Computed values

BSc3 (Pnma) by r2SCAN => heat of formation -0.21 eV atom⁻¹
GeO2 (C2/m) by r2SCAN => heat of formation -1.73 eV atom⁻¹ [measured: GeO2 (phase not stated): formation enthalpy -580 kJ/mol, or -2.004 eV/atom (298 K)]
CsPbSe4V (P212121) by r2SCAN+rVV10 => heat of formation -0.92 eV atom⁻¹
stishovite (O2Si) by r2SCAN+rVV10 => heat of formation -2.96 eV atom⁻¹ [measured: formation enthalpy -874.4 kJ/mol (stishovite, 298 K)]
GeTa2Te4 (P21/c), no spin by r2SCAN+rVV10 => heat of formation -0.43 eV atom⁻¹
Al2FeMnO12Rh4 (P-6m2) by r2SCAN+U => heat of formation -1.76 eV atom⁻¹
AlIn2 (P-3) by r2SCAN => heat of formation 0.02 eV atom⁻¹
Ti4Cu8In3Al (Pm-3m) by r2SCAN => heat of formation -0.20 eV atom⁻¹
Y3Ni6N (P21/m) by r2SCAN => heat of formation -0.41 eV atom⁻¹
B4Be2FeMn3 (Amm2) by r2SCAN => heat of formation -0.36 eV atom⁻¹
Y2Cr2S5 (Pna21) by r2SCAN+rVV10 => heat of formation -1.73 eV atom⁻¹
CSn4 (P-3m1) by r2SCAN => heat of formation 0.07 eV atom⁻¹
CrF7V (P-1) by r2SCAN+U+rVV10 => heat of formation -3.00 eV atom⁻¹
FePdSb4 (P21212) by r2SCAN => heat of formation -0.14 eV atom⁻¹
Ge3W5 (I4/mcm), without spin polarization by r2SCAN => heat of formation 0.23 eV atom⁻¹
NbO3Sc (P-3m1) by r2SCAN => heat of formation -3.02 eV atom⁻¹
P2S12Sc2SiZr (P-1) by r2SCAN+rVV10 => heat of formation -1.15 eV atom⁻¹
InNi3P5 (P21) by r2SCAN+rVV10 => heat of formation -0.33 eV atom⁻¹
Pb2ZrO5 (P21/c) by r2SCAN+rVV10 => heat of formation -2.08 eV atom⁻¹
SrB2O3F2 (P321) by HSE06 => heat of formation -3.04 eV atom⁻¹
Be2Se3Zn (P42/mmc) by r2SCAN+rVV10 => heat of formation -0.71 eV atom⁻¹
AgNiPS4 (I4/mcm) by r2SCAN+rVV10 => heat of formation -0.23 eV atom⁻¹
O4Ru (I-43m) by r2SCAN => heat of formation -0.67 eV atom⁻¹ [measured: O4Ru (phase not stated): formation enthalpy -239.3 kJ/mol]
CrIrSi2 (Pnma) by r2SCAN => heat of formation -0.39 eV atom⁻¹
LaO8Ta2Y (C2) by r2SCAN => heat of formation -3.52 eV atom⁻¹
Sr6Ge (Pm) by r2SCAN => heat of formation -0.25 eV atom⁻¹
TmMnB4 (Pbam) by r2SCAN => heat of formation -0.70 eV atom⁻¹
C13H7N3Se (P21) by r2SCAN+D4 => heat of formation 0.14 eV atom⁻¹
Li22Mg5Mn4N18 (P1) by r2SCANh => heat of formation -0.61 eV atom⁻¹
CuGaGeP3 (C2221) by r2SCAN+rVV10 => heat of formation -0.22 eV atom⁻¹
CuMnPt (Pmmm) by r2SCAN => heat of formation -0.47 eV atom⁻¹
CrSeS (C2/m) by r2SCAN+rVV10 => heat of formation -0.70 eV atom⁻¹